[HSE] Aurivillius-phase SrBi2Ta2O9 (space group #36), carbon at the strontium position (C_Sr), chemical potentials referenced to the elemental phases (remark: not checked against measurements): formation energy with the Fermi level at midgap = 5.64 eV, lowest-formation-energy charge state at midgap = 2 e, energy of formation for net charge +2 with the electron chemical potential at the VBM = 1.89 eV, energy of formation for net charge 0 with the electron chemical potential at the VBM = 8.85 eV